Simulation summary

Measurements on Na2TiO3 (phase not stated) find a formation enthalpy of -1576.1 kJ/mol (298 K). At the DFT-r2SCAN level, Na2TiO3 (space group #70) shows a heat of formation of -2.64 eV atom⁻¹.
At the r2SCAN+rVV10 level, K5AgAs2 (space group #194) shows a heat of formation of -0.47 eV atom⁻¹.
At the r2SCAN+U level, CeU2O6 (space group P-1) shows a heat of formation of -3.74 eV atom⁻¹.
At the r2SCAN+U level, MnMo2O6 (space group #58) shows a heat of formation of -2.03 eV atom⁻¹.